compound & space group & case & functional & remark & result \\
\hline
aqueous conversion of [In(C5H10NO2S)(H2O)4]²⁺ (pentagonal bipyramidal, singlet, ligand bound by 1 amine N, 1 carboxyl O and 1 thioether S) to [In(C5H10NO2S)(H2O)3]²⁺ (octahedral, singlet, ligand bound by 1 amine N, 1 carboxyl O and 1 thioether S) & - & balanced by liquid water; ligand, in any protonation state: L-methioninate & LC-ωPBE-D3(BJ)/SMD//B3LYP-D4 with no outer waters & not checked against measurements & standard-state Gibbs free energy change (25 °C) -15.4 kJ/mol \\
bare Ru(0001) surface & - & surface Ru atom (bonded to 9 Ru, and to N of the adsorbate; 0.1 Å above the adsorbate-free surface's top heavy atom) beside intact adsorbed N2, coverage 0.99 × 10¹⁴ cm⁻² & r2SCAN+rVV10 & - & shortest Ru–Ru bond 2.67 angstrom; d_max(Ru–Ru) 2.73 angstrom; substrate–adsorbate bond distance d(Ru–N) 1.97 angstrom \\
borophosphosilicate glass with three B and two P to 14 Si (modelled as Si28B6P4O75) & - & one Xe atom, at one cell's bottleneck, centred 1.57 Å from the nearest atom of the undisturbed glass, closest contact Xe to O 2.83 Å & r2SCAN+rVV10 & the glass is a bond-switching model; a lower path may be missing & hop length d over the migration barrier 7.5 angstrom; net displacement of the most displaced host atom in the barrier-crossing event 0.5 angstrom; ΔE‡ for that one hop from the shallower to the deeper site (coarser settings) 2.16 eV; migration energy Em for that individual jump from its deeper side, computed with coarser settings 2.43 eV \\
clean TiN(100) & - & inhibitor layer of trimethylamine (bound by NMe3 → C3H8N* + ½ H2), A = 1.78 nm², θ = 0.6 molecules nm⁻² & r2SCAN+rVV10 & its electronic state is in doubt; this layer may not form & average carbon–titanium distance for the bonds that attach the adsorbate to the surface 2.22 angstrom; average nitrogen–titanium distance for the bonds that attach the adsorbate to the surface 2.34 angstrom; mean charge of a molecule's largest adsorbed fragment from Bader analysis -0.54 e; inhibitor-induced change in the dipole moment of the cell, relative to the uninhibited surface, positive if its positive end points away from the surface 0.05 e Å \\
NbOI2-type NbOBr2 monolayer & - & biaxially strained by +2%, initialized in a polar state and then relaxed & DFT (PBEsol) & not checked against measurements & lattice constant along the metal-oxygen chain axis 3.941 Å; lattice constant along the halogen-bridged axis 7.105 Å; thickness measured from the bottom atomic plane to the top atomic plane 4.13 angstrom; metal dimerization (long minus short metal-metal distance across the halogen bridges) 1.013 Å; 2D polarization (in-plane) 181 pC/m; cation effective charge over the full polar displacement 9.4 e \\
amorphous RuO2 film on Ru(0001) bearing 3.8 OH/nm² (model of the native oxide on Ru) & - & reaction Hf(NMe2)4 → C8H23HfN4* + H* (by C-H scission; Hf(NMe2)4 = tetrakis(dimethylamido)hafnium) at a full inhibitor layer of (dimethylamino)trimethylsilane (bound by SiMe3(NMe2) + H* → SiC3H9* + C2H7N; 2.5 per nm²), 1.57 nm² supercell, gas pressure 10 Pa & transition-state theory on optB88-vdW//r2SCAN+rVV10 & not checked against measurements; its electronic state is in doubt; one patch of a glass that a learned potential made; the product can fall back, so it assumes a further step that takes 1 s; with estimated vibrations & common logarithm of the net per-site reaction rate in s⁻¹ at 150 °C, competition from other reactions ignored -18.6; common logarithm of the net per-site reaction rate in s⁻¹ at 250 °C, competition from other reactions ignored -18.6; common logarithm of the net per-site reaction rate in s⁻¹ at 350 °C, competition from other reactions ignored -18.5 \\
diamond cubic Si & - & Zn–As complex (Zn_Si–As_Si), charge 0, spin 1/2, about Cs symmetry, nucleus: As with 3 Si at 2.39 Å and 1 Zn at 2.45 Å, part of the defect, 3.93 Å from the atom with the most spin & r2SCAN on HSE06 geometries & the isotropic part lacks core polarization; in a test radical the isotropic part was over 25% off the all-electron value & isotropic hyperfine coupling to arsenic-75 -10.0 MHz; ⁷⁵As anisotropic HFCC (A∥ − A_iso)/2 2.28 MHz \\
Ruddlesden-Popper Sr3Zr2O7 & - & (001) film at 0% biaxial strain, space group Cmc21, the ideal Ruddlesden-Popper cell's axes a ≤ b & DFT (PBEsol) & not checked against measurements & lattice parameter a 4.103 angstrom; b 4.103 angstrom; lattice parameter c 20.771 angstrom; cell volume divided by the number of formula units 174.83 Å3; mean bridging-anion bond angle between neighbouring octahedra 156.6 deg \\
β-Ga2O3 (C2/m) with substitutional Sb_Ga at a concentration of 3.2×10²¹ cm⁻³ (8.33% of Ga sites) & - & r2SCAN cell dimensions of the dopant-free crystal, periodic neutral dopants on 6-coordinate sites with O ligands, local point group m, spin-orbit effects excluded & r2SCAN meta-GGA & not checked against measurements & VBM energy of the doped crystal relative to the pristine VBM, after alignment at the host cores -0.051 eV; spectral weight retained by the valence band edge 85 %; Sb contribution to the valence band maximum 0.4 % \\
cubic Y2O3 & - & Cl interstitial (Cl_i) & r2SCAN meta-GGA & a lower state may be missing; the guest may have taken a host atom's site & N_unpaired (q = +1) 0.0; N_unpaired (q = -1) 0.0 \\
the D022 Al3Nb(112) / 2.4 O atoms per nm² / D022 Al3Nb(112) junction & - & listed from the bottom up, close-packed rows parallel, the two leads aligned & r2SCAN + Landauer transport & this method missed its lab check on sharp joins of pure metals; an idealized interface; sensitive to the cell, as the crystal has few channels & RA 7.10 fΩ m²; ⟨R⟩, average electron reflection probability 41.6 %; Landauer conductance per unit area 0.05860 ×10¹⁵ S/m² \\
hydroxylated α-Al2O3(0001) surface with 15.3 bridging OH groups per nm² & - & S atom (in CH3O3S; bonded to 3 O and C; accepting 2 H bonds from O) of the adsorbed product of the step OH* + MeSO3H → O3SMe* + H2O, coverage 0.73 × 10¹⁴ cm⁻² & HSE06 ΔSCF on r2SCAN+rVV10 geometries & its lab check passed, but had no case like this; the product may have lower forms & binding energy Eb of the sulfur 2p3/2 level with respect to the vacuum level of the surface without adsorbates (calibrated to one measured line) 172.91 eV \\
gas-phase dissociative electron attachment e⁻ + Hdmap → (CH3)2NCH2C(CH3)OH + H⁻ & - & parent molecule: 1-dimethylamino-2-propanol & ωB97M-V//ωB97X-D3(BJ) & not checked against measurements & reaction threshold energy from thermochemistry at 0 K 3.11 eV \\
bare NiSi(010), in the setting Pnma, whose b is the shortest axis & - & C atom (bonded to 3 H and C) of intact adsorbed HNEtMe, coverage 0.89 per nm² & r2SCAN ΔSCF on r2SCAN+rVV10 geometries & its lab check passed, but had no case like this; the thin slab distorts; the surface is metastable, as it has a lower form; the hole is probably overscreened in this small cell & carbon 1s electron binding energy below the Fermi level after calibration against a single experimental peak 285.86 eV \\
gas-phase reaction Ir(thd)(CO)2 → Ir(CO)2 + thd & - & thd: 2,2,6,6-tetramethyl-3,5-heptanedionato & a collision-limit estimate on ωB97M(2)//PBE0-D3(BJ) & not checked against measurements; spin-orbit coupling is treated only roughly & log₁₀ of the upper-bound high-pressure-limit rate coefficient in s⁻¹ at 200 °C -30.5; log₁₀ of the upper-bound high-pressure-limit rate coefficient in s⁻¹ at 300 °C -21.5; log₁₀ of the upper-bound high-pressure-limit rate coefficient in s⁻¹ at 400 °C -15.1 \\
wurtzite AlN & - & Ta interstitial (Ta_i), N_defect = 1e20 cm^-3, charge state +5, free-carrier scattering omitted & PBEsol (partly with r2SCAN force constants) + T-matrix and Boltzmann transport & the same calculation in r2SCAN missed its lab check on dopants that give free carriers; the defect's scattering is probably a little low & κ_lat perpendicular to c at 300 K 65.5 W m⁻¹ K⁻¹; lattice thermal conductivity along the c axis at 300 K 61.2 W m⁻¹ K⁻¹ \\
reaction Ti(C2H5)CpCl2* → Ti(C2H4)CpCl2* + H* on Al-terminated Al3Ti(110) & - & - & harmonic transition-state theory on r2SCAN+rVV10//rev-vdW-DF2 & the same calculation in rev-vdW-DF2 missed its lab check on barriers; may include the slab's own magnetism; the barrier may be too low, as DFT didn't follow the whole path; the barrier may be far too high, as the path may not begin at the reactant's lowest pose & log10 of the reverse reaction rate per site in s⁻¹ at unit coverages and 300 °C 8.8 \\
IrAl & Pm-3m & jump of one host Ir atom into a neighboring Ir vacancy, 2.99 Å jump with fractional vector 1, 0, 0 & r2SCAN meta-GGA & not checked against measurements & forward hop barrier 5.11 eV \\
the gas-phase dissociative ionization e⁻ + Cu(acac)(N2) → Cu(acac) + N2⁺ + 2 e⁻ & - & acac: acetylacetonato & B2GP-PLYP-D3(BJ)//ωB97X-D3(BJ) & not checked against measurements & reaction threshold energy from thermochemistry at 0 K 16.41 eV \\
dissociative splitting of N2(ads) to 2 N(ads) over Si-terminated NiSi2 (111) & - & - & harmonic transition-state theory on rev-vdW-DF2 & this method missed its lab check on barriers; the surface itself rearranges; a much lower path may exist & base-10 logarithm of the forward reaction rate constant in s⁻¹ at 200 °C -19.2; base-10 logarithm of the forward reaction rate constant in s⁻¹ at 300 °C -14.3; base-10 logarithm of the forward reaction rate constant in s⁻¹ at 400 °C -10.8; log10 of the reverse reaction rate per site in s⁻¹ at unit coverages and 300 °C -0.4; log₁₀ of the surface reaction probability per collision from the gas phase at 300 °C -26.7 \\
low-density amorphous InGaZnO4 (5.53 g/cm³) & - & O atom (bonded to 1 Ga and 3 Zn; 2.75 Å from the defect) at an O vacancy holding two H (charge +2; as one H on metal and a hydroxyl; the missing O was bonded to 2 In and 1 Zn; nearest metals In at 2.1 Å, In at 2.1 Å, Zn at 2.6 Å, Zn at 3.6 Å and Zn at 3.6 Å) & r2SCAN meta-GGA & such values missed their lab check; a learned potential made the glass & ¹⁷O quadrupolar coupling constant C_Q 2.81 MHz; quadrupole asymmetry parameter η 0.83 \\
gas-phase ion-pair formation e⁻ + tBuSH → tBu⁺ + SH⁻ + e⁻ & - & parent molecule: tert-butanethiol & PBE0-D3(BJ)//ωB97X-D3(BJ) & not checked against measurements & reaction threshold energy from thermochemistry at 0 K 7.45 eV \\
Cl substituting for Co at the Σ9 (221)[1-10] symmetric tilt grain boundary in fluorite CoSi2 & - & 1 solute atom per 1.27 nm² & RPBE & not checked against measurements & E_seg at the most stable segregation site, relative to a substitutional site in bulk CoSi2 (negative if bound) -0.21 eV \\
bare Ir(111) surface & - & surface Ir atom (bonded to 9 Ir, and to O of the adsorbate; level with the adsorbate-free surface's top heavy atom; one of 2 alike) beside intact adsorbed acetylacetone (enol), coverage 0.98 × 10¹⁴ cm⁻² & r2SCAN ΔSCF on r2SCAN+rVV10 geometries & its lab check passed, but had no case like this & iridium 4f7/2 electron binding energy below the Fermi level after calibration against a single experimental peak 60.49 eV; Ir 4f7/2 core-level shift with respect to the substrate line -0.32 eV; Ir 4f7/2 initial-state shift vs. the substrate line -0.31 eV; final-state component of the Ir 4f7/2 CLS (referenced to the substrate line) -0.01 eV \\
alpha-Ga2O3 & No. 167 & Fe interstitial (Fe_i) & r2SCAN meta-GGA & - & net atomic charge of Fe from Bader analysis, defect charge state +4 1.73 e; net atomic charge of Fe from Bader analysis, defect charge state +3 1.50 e; net atomic charge of Fe from Bader analysis, defect charge state +1 0.91 e \\
pristine Cu(111) & - & reaction HfCl4 → HfCl3* + Cl* at a full inhibitor layer of CF3COOH (bound by CF3COOH → C2O2F3* + ½ H2; 6.1 per nm²), A = 1.48 nm² per cell & r2SCAN+rVV10 & the inhibitors move aside, over an unknown barrier & Bader charge on the reacting Cu atom in the transition state 0.13 e; Bader charge on the reacting Hf atom in the transition state 2.48 e; Bader charge on the reacting Cl atom in the transition state -0.67 e \\
MoCl5 on Mo(110) with 14.3 preadsorbed Zn atoms per nm² & - & in-plane cell area 1.12 nm² & rev-vdW-DF2 & - & minimum adsorbate–surface Mo–Zn distance 2.93 angstrom; minimum adsorbate–surface Cl–Zn distance 2.36 angstrom; maximum Mo-Cl bond length within the adsorbate 2.46 angstrom \\
SiH2Cl2 on rutile TiO2(110) with a chlorinated surface of 2.6 terminal and 2.6 bridging Cl per nm² & - & 0.87 intact molecules per nm² & r2SCAN+rVV10 & at best metastable, as a reacted form is lower in r2SCAN+rVV10 & q_ads (Bader, net) 0.05 e; E_vac(after adsorption) − E_vac(before adsorption) -0.31 eV \\
monoclinic HfO2 & No. 14 & La substitutional on Hf (La_Hf), charge +2, spin 3/2, about C1 symmetry, nucleus: O with 3 Hf at 2.13 to 2.17 Å, 1 La at 2.37 Å and 1 O at 2.37 Å, 2.37 Å from the atom with the most spin & PBEsol on HSE06 geometries & a lower, rearranged state exists & ¹⁷O Fermi contact term -1.12 MHz; ¹⁷O anisotropic hfi parameter (A∥ − a)/2 -3.50 MHz; ¹⁷O quadrupolar coupling constant CQ 0.62 MHz; Voronoi spin population of the atom 0.067 electrons \\
the gas-phase dissociation HfCl2I⁺ → HfCl2⁺ + I & - & - & ωB97M-V//ωB97X-D3(BJ) & not checked against measurements & reaction energy for dissociation at 0 K 3.45 eV \\
polar Pca2₁ ZrO2 containing Sr on 3.12% of cation sites together with compensating O-site vacancies on 1.56% of O sites & - & film orientation (111), biaxial strain 0%, one Zr31SrO63 SQS, switching path: uniform, via tetragonal & r2SCAN+rVV10 & this method missed its lab check; real films switch at far lower fields & intrinsic coercive field from the maximum slope of the switching path, forward 8.5 MV/cm; intrinsic coercive field for backward switching, from the steepest slope of the energy path 4.9 MV/cm \\
gadolinium-doped wurtzite GaN (8.33% of cation sites) & - & (0001) film, equibiaxial strain -1%, one SQS realization (Ga44Gd4N48), lowest unconstrained path found for polarization switching in 48 f.u. & DFT (PBEsol) & not checked against measurements & polarization reversal barrier 96.4 meV per formula unit \\